Computed values

We ran scalar-relativistic r2SCAN on an isolated neutral Mg–P atom pair (lowest unrestricted SCF solution located) and found that its expectation value of S² at a separation of 0.9 Å is 0.76, its expectation value of S² at a separation of 1 Å is 0.76, its expectation value of S² at a separation of 1.1 Å is 0.76, its expectation value of S² at a separation of 1.2 Å is 0.76, its expectation value of S² at a separation of 1.3 Å is 0.76 and its expectation value of S² at a separation of 1.4 Å is 0.76.
We ran scalar-relativistic r2SCAN on an isolated neutral H–Ir atom pair (lowest unrestricted SCF solution located) and found that its expectation value of S² at a separation of 0.3 Å is 2.00, its expectation value of S² at a separation of 0.35 Å is 2.00, its expectation value of S² at a separation of 0.4 Å is 2.00, its expectation value of S² at a separation of 0.45 Å is 2.00, its expectation value of S² at a separation of 0.5 Å is 2.00 and its expectation value of S² at a separation of 0.6 Å is 1.00.
We ran scalar-relativistic r2SCAN on an isolated neutral Fe–Ge atom pair (lowest unrestricted SCF solution located) and found that its expectation value of S² at a separation of 0.25 Å is 2.02, its expectation value of S² at a separation of 0.3 Å is 2.00, its expectation value of S² at a separation of 0.35 Å is 0.00, its expectation value of S² at a separation of 0.4 Å is 0.00, its expectation value of S² at a separation of 0.45 Å is 0.00 and its expectation value of S² at a separation of 0.5 Å is 0.00.
We ran scalar-relativistic r2SCAN on an isolated neutral B–Xe atom pair (lowest unrestricted SCF solution located) and found that its expectation value of S² at a separation of 2.8 Å is 0.76 and its expectation value of S² at a separation of 3 Å is 0.76.